Simulation summary

MgZrPdIn in F-43m was studied in PET-OMat-S (machine-learned potential), where its volume per atom equals 19.6 Å3/atom.
Within HSE, the (11-20) AlBN2 surface in R3m (thickness t = 7.1 Å) is found to have a surface energy γ of 1.37 J/m^2.
The point defect Pt_Ir in MgYIr4 in F-43m (6.25% Pt-doped) was studied in HSE (remark: doubtful: the k-mesh, or the interpolation on it, may be too coarse), where its mean density of states in a window of roughly ±0.4 eV centred on EF equals 0.567 states/eV per atom.
The point defect V_Ge⁰ in Na6CdGe2 in C2/m (36 atoms per supercell) was studied in MS-B86bl, where its mean density of states in a window of roughly ±0.4 eV centred on EF equals 0.258 states/eV per atom.
UMnO4 in Imma was studied in r²SCAN, where its maximum site-projected spin moment equals 4.382 μ_B and its optical transition energy (median) equals 2.506 eV.
Within GGA-PBEsol, the (010) ordered PbS0.75Se0.25 surface in P21/m (thickness t = 6.3 Å) is found to have a CBM depth below vacuum of 3.97 eV.
Within N12, the (001) TlPO3 surface in P21/c (thickness t = 12.1 Å) is found to have an E_vac − E_VBM of 6.44 eV.
The point defect Sb_Te in Ca4BiTe2Br in I4/mmm (site fraction 1/10) was studied in N12 (remark: doubtful: it includes the strain energy of another functional's geometry), where its substitutional energy equals 1.93 eV.
The point defect Pt_Al⁰ (11-fold site) in Pt2Al3 in P-3m1 (supercell of 45 atoms, under platinum-rich conditions) was studied in PET-OMAD-S (machine-learned potential), where its energy of formation equals -0.36 eV.
The point defect V_Cd⁰ (next to 2 S and 2 Se) in ordered Mg0.25Cd0.75S0.75Se0.25 in Cm (48 atoms per supercell) was studied in r²SCAN, where its average outward breathing displacement of the defect's nearest neighbours equals -0.174 angstrom and its displacement d_max of the most displaced host atom equals 0.211 angstrom.
The (101) surface of BaSr2Fe2O6 in I4/mmm (11.3 Å film) was studied in PET-OMat-S (machine-learned potential) (remark: not the ground state), where its surface energy γ equals 0.63 J/m^2.
Within GGA-PBEsol, Cs2GeF2BrCl3 in Fmm2 is found to have a me* of 0.69 mₑ.
Within r²SCAN, the point defect Be_Pd in pyrite-type PdN2 (site fraction 1/8) (remark: doubtful) is found to have a substitutional energy of -0.25 eV.
The point defect Ti_In in ordered In0.25Ga0.75As0.5Sb0.5 in C2 (site fraction 1/4) was studied in MACE-MPA-0 (machine-learned potential), where its substitutional energy equals 0.62 eV.
Within GGA-PBEsol, the point defect W_Ta (8-fold site) in Ta4Al3 in P6/mmm (site fraction 1/16) is found to have a mean density of states in a window of roughly ±0.4 eV centred on EF of 0.750 states/eV per atom.
Within r²SCAN, the point defect V_Sc⁰ (8-fold site) in Sc3Cu2Al in P4/mmm (24-site supercell, all Δμ = 0 relative to the elemental phases) is found to have an energy of formation of 2.22 eV.